DFT results

SrSnS₂ (Pmn2₁, #31), (010) face, slab thickness = 11.8 Å by r2SCAN meta-GGA → E_vac − E_VBM 2.90 eV
CaLaCuTe₃ (P2₁/m, #11), (001) face, slab thickness = 9.6 Å by r2SCAN meta-GGA → E_vac − E_VBM 4.66 eV